At the r2SCAN+rVV10 level, the (0 1 1) surface plane of PdSe₂I₆ (P1̄, No. 2) shows a surface energy of 0.20 J/m2.

According to r²SCAN, the (2̄ 1 1) surface plane of CaBi₆V₄O₂₀ (P1̄, No. 2) (remark: perhaps lowered by a distortion) has a surface energy of 0.48 J/m2.

At the r²SCAN level, the (2 1 0) surface plane of cubic double perovskite Sr₂AlNbO₆ shows a surface energy of 1.50 J/m2.

At the r²SCAN level, the (1 3 1) surface plane of MnCoB₃ (Cmcm, No. 63) shows a surface energy of 1.91 J/m2.